First-principles data

formula; symmetry; case; functional; strain energy Es [meV per atom]; mean in-plane stress (negative in compression) [GPa]
YSc₂In₃N₆; P3m1; under biaxial strain of -1% in the (0001) plane; PET-MAD-S 1.6 (machine-learned potential); 3.244; -4.291
Sr2CuO3; Immm; -1.6% biaxial strain in the (001) plane; PET-OMat-S (machine-learned potential); 4.239; -2.968